First-principles data

When W2S3Te [P2/m, monoclinic] is calculated with LDA, the theoretical max. energy gap near EF is 0.598 eV and the theoretical energy separation between the highest filled and lowest empty states is 0.598 eV. We ran r2SCAN on RuRh2Co2Al5 [Cm, monoclinic] and found that its shortest interatomic distance is 2.461 Å. When neutral As_P in B4PAsSb2 [I-42m, tetragonal] (40-atom cell, from the pure elements) is calculated with PET-OMat-S (machine-learned potential), the formation enthalpy is 0.63 eV. We ran r2SCAN on Zn2SeTe [I-42d, tetragonal] and found that its unit cell dimension a is 5.893 Å and its lattice parameter c is 11.76 Å.